Simulation summary

| Compound | Space group | System | Theory | Remark | Result |
|---|---|---|---|---|---|
| Ni4Rh2Zn | C2/m | - | r²SCAN with spin–orbit coupling | - | magnetic anisotropy energy density 1.07 MJ/m³; magnetic anisotropy ΔE 0.093 meV per magnetic atom; μ₀H_K 4.4 T; magnetic hardness parameter κ 1.88; BH_max limit 75 kJ/m³ |
| Bi2RuO6 | C2/m | - | r²SCAN shifted to the HSE06 gap | - | optical absorption coefficient for vertical transitions at a wavelength of 589 nm 43 per μm |
| Zr3RhPt2Zn3 | P-62m | - | r2SCAN meta-GGA | - | electric field gradient Vzz at Pt 35.3 ×10²¹ V/m²; EFG asymmetry parameter η at the Pt site 0.00 |
| barium aluminum borate difluoride (BaAl(BO3)F2) | P-62c | vanadium atom occupying an Al lattice site | r²SCAN with HSE06 band edges | - | (2+/+) defect level above the top of the valence band 1.97 eV; (2+/+) defect level below the bottom of the conduction band 6.34 eV; (+/0) defect level above the top of the valence band 3.52 eV; (+/0) defect level below the bottom of the conduction band 4.79 eV; (0/-) defect level above the top of the valence band 5.80 eV; (0/-) defect level below the bottom of the conduction band 2.50 eV |
| Sr3NiIr2O9 | P-3m1 | 193Ir Mössbauer spectrum | r2SCAN meta-GGA | - | QS(Ir) -0.30 mm/s; electric field gradient Vzz at Ir -1.97 ×10²¹ V/m²; EFG asymmetry parameter η at the Ir site 0.00 |
| tetragonal CrO2(100)/tetragonal TaP(001) interface | - | - | r²SCAN+rVV10 | the work of separation and contact potential missed their lab checks | work of interfacial separation 2.88 J m-2 |
| KNaS | Pnma | interstitial K, in the growth that favours it most | r²SCAN with HSE06 band edges | - | defect formation enthalpy with the Fermi energy at midgap 0.87 eV |
| Ca2AuSb | Fm-3m | - | GW (G₀W₀@r²SCAN) | - | calculated minimum direct band gap 0.57 eV; calculated band-gap energy (incl. SOC) 0.18 eV; calculated direct band gap with SOC 0.18 eV |